DFT results

1. GaAlB2P4 [Pm]: LDA ΔE_f -0.22 eV per atom
2. IrAl4 [R-3m]: RPA@PBEsol (remark: doubtful: it includes the strain energy of another functional's geometry) ΔE_f -0.27 eV per atom
3. Y3GaN [Pm-3m]: r²SCAN λ 0.242, electronic mean free path ℓ at room temperature 8.652 nm
4. Rb3ScBr6 [R-3]: r²SCAN (remark: doubtful) electron effective mass 3.58 m_0
5. ZrTaSi2 [P2_1/m]: r²SCAN ΔE_f -0.69 eV per atom
6. Ag2MnPbS4 [I-42m]: GGA-PBEsol volume 22.8 Å³/atom
7. Ni3Sb [Pm-3m]: HSE lowest optical phonon frequency at Γ (imaginary shown as negative) 151.3 1/cm
8. stannite copper zinc germanium selenide [I-42m], ε = -3.6% along [100], all other strain components zero: PBEsol0 calculated energy gap 1.64 eV; vs lab value: unstrained Cu2ZnGeSe4 (phase not stated): band gap = 1.63 eV (direct)